Computed values

- clean anatase TiO2 (101) slab, reaction Ti* + SiCl4(g) → [1 Si in Ti's place]* + TiCl4(g) at a top Ti atom (originally bonded to 5 O), A = 1.55 nm² per surface cell: RPBE//r²SCAN+rVV10 (remark: not checked against measurements) calculated reaction energy of the conversion reaction -0.11 eV
- bare (100) facet of CoO, reaction Co* + AlCl3(g) → [1 Al in Co's place, with 1 Cl adsorbed]* + CoCl2(g) at a top Co atom (originally bonded to 5 O), A = 1.42 nm² per surface cell: r²SCAN+rVV10 (remark: not checked against measurements) calculated reaction energy of the conversion reaction -1.05 eV
- β-Ga2O3 (010), clean surface, reaction Ga* + SiF4(g) → [1 Si in Ga's place, with 1 F adsorbed]* + GaF3(g) at a top Ga atom (originally bonded to 3 O), A = 1.37 nm² per surface cell: RPBE//r²SCAN+rVV10 (remark: not checked against measurements; the surface is metastable, as it has a lower form) calculated reaction energy of the conversion reaction 0.17 eV
- clean monoclinic HfO2(-111) surface, reaction Hf* + 2 BCl3(g) → [2 B in Hf's place, with 2 Cl adsorbed]* + HfCl4(g) at a top Hf atom (originally bonded to 6 O), A = 1.31 nm² per surface cell: RPBE//r²SCAN+rVV10 (remark: not checked against measurements) calculated reaction energy of the conversion reaction -3.22 eV
- bare hexagonal La2O3(0001), reaction La* + SnCl4(g) → [1 Sn in La's place, with 1 Cl adsorbed]* + LaCl3(g) at a top La atom (originally bonded to 6 O), 1.20 nm² cell: r²SCAN+rVV10 (remark: not checked against measurements) calculated reaction energy of the conversion reaction 0.48 eV
- bare (111) facet of CuO, reaction Cu* + NbF5(g) → [1 Nb in Cu's place, with 3 F adsorbed]* + CuF2(g) at a top Cu atom (originally bonded to 3 O), A = 1.39 nm² per surface cell: RPBE//r²SCAN+rVV10 (remark: not checked against measurements; its electronic state is in doubt; r2SCAN+rVV10 distorts this crystal's cell) calculated reaction energy of the conversion reaction 2.22 eV
- bare bixbyite In2O3(111), reaction In* + BF3(g) → [1 B in In's place]* + InF3(g) at a top In atom (originally bonded to 5 O), 1.78 nm² cell: r²SCAN+rVV10 (remark: not checked against measurements) calculated reaction energy of the conversion reaction 3.83 eV
- bare (100) facet of NiO, reaction Ni* + SiCl4(g) → [1 Si in Ni's place, with 2 Cl adsorbed]* + NiCl2(g) at a top Ni atom (originally bonded to 5 O), A = 1.38 nm² per surface cell: r²SCAN+rVV10 (remark: not checked against measurements) calculated reaction energy of the conversion reaction -0.43 eV
- unmodified (10-10) surface of B4-type (wurtzite) ZnO, reaction Zn* + SiF4(g) → [1 Si in Zn's place, with 2 F adsorbed]* + ZnF2(g) at a top Zn atom (originally bonded to 3 O), A = 1.34 nm² per surface cell: r²SCAN+rVV10 (remark: not checked against measurements) calculated reaction energy of the conversion reaction 0.75 eV
- clean (0001)-oriented α-Al2O3 slab, reaction Al* + WF6(g) → [1 W in Al's place, with 3 F adsorbed]* + AlF3(g) at a top Al atom (originally bonded to 3 O), A = 1.37 nm² per surface cell: rev-vdW-DF2//r²SCAN+rVV10 (remark: not checked against measurements; the new atom lies far from the old one's site) calculated reaction energy of the conversion reaction -3.75 eV
- bare bixbyite Y2O3(111), reaction Y* + ZrCl4(g) → [1 Zr in Y's place, with 1 Cl adsorbed]* + YCl3(g) at a top Y atom (originally bonded to 5 O), 1.94 nm² cell: rev-vdW-DF2//r²SCAN+rVV10 (remark: not checked against measurements) calculated reaction energy of the conversion reaction -1.68 eV
- bare (100) facet of MgO, reaction Mg* + BF3(g) → [1 B in Mg's place, with 1 F adsorbed]* + MgF2(g) at a top Mg atom (originally bonded to 5 O), A = 1.41 nm² per surface cell: ωB97M-V//r²SCAN+rVV10 (remark: not checked against measurements) calculated reaction energy of the conversion reaction 3.07 eV